DFT results

Q: What does r²SCAN give for Ti₇C₆ (P1̄)?
A: The B0 is 220 GPa.

Q: What does r²SCAN+rVV10 give for AlCa₂Li₃As₂Se₂ (P2/m)?
A: The G-modulus is 37 GPa and the Young's modulus (Y) is 89 GPa.

Q: What does BEEF-vdW, on RPBE's structures give for the (001) surface of Ta2Al2GeSi (Amm2) (slab: large)?
A: The H adsorption energy (BEEF-vdW) is -0.03 eV, the N adsorption energy (BEEF-vdW) is -0.37 eV and the hydrogen adsorption energy minus nitrogen adsorption energy with the BEEF-vdW functional is 0.34 eV.

Q: What does r²SCAN+rVV10 give for CsAgTeS3 (P21/c)?
A: The formation energy from the elements is -0.53 eV/atom.

Task: estimate the r²SCAN result for Al₄Cu₃CaO₁₂ (Im3̄).
Answer: maximum magnetic moment on an individual atom 0.08 μ_B, saturation magnetic polarisation Js 0.06 T, magnitude of the spin polarization at the Fermi level 83 % and energetic preference for ferromagnetism over the lowest-lying alternative ordering 5 meV per magnetic atom

Task: estimate the r²SCAN+rVV10 result for KAsS₂ (R3̄).
Answer: ρ 2.70 g/cm^3, energy above the convex hull of competing phases 35 meV/atom and atomisation energy per atom 3.28 eV/atom

Q: What does r²SCAN+rVV10 give for BeAg₂SiSe₄ (I4̄)?
A: The total magnetic moment per atom is 0.00 Bohr magnetons per atom.

Q: What does r²SCAN give for a (0001) slab of Ga₂BeO₄ (R3̄)?
A: The specific surface energy is 1.33 J/m².

Q: What does harmonic phonons (r²SCAN, with PBEsol+U's Born charges) give for BaPd7ClF15 (R3)?
A: The minimum optical phonon frequency at q = 0 (r2SCAN, imaginary given as negative) is 53 cm⁻¹, the ω_max(Γ) (r2SCAN, no LO-TO splitting) is 450 cm⁻¹, the r2SCAN frequency of the softest cell-doubling mode (imaginary shown as negative) is 37 cm⁻¹, the most negative vibrational frequency with the r2SCAN meta-GGA (0 if all frequencies are real) is 0 cm⁻¹, the highest lattice vibrational frequency from the r2SCAN meta-GGA is 486 cm⁻¹ and the r²SCAN mean phonon frequency is 223 cm⁻¹.

Task: estimate the r²SCAN result for V₈Ag₇GdO₈F₃₂ (P1).
Answer: G-modulus 14 GPa and Young's modulus (Y) 37 GPa

Task: estimate the HSE06 result for ReGa₁₆In₇N₂₄ (Pm).
Answer: formation energy from the elements -0.26 eV/atom

Task: estimate the r²SCAN result for Ti₇Au₂N₆ (P3̄m1) (rich: N).
Answer: surface formation energy of the most favourable termination of the easiest face at the N-rich extreme 0.82 J/m² and Φ (lowest-energy face, lowest-energy termination, N-rich limit) 4.88 eV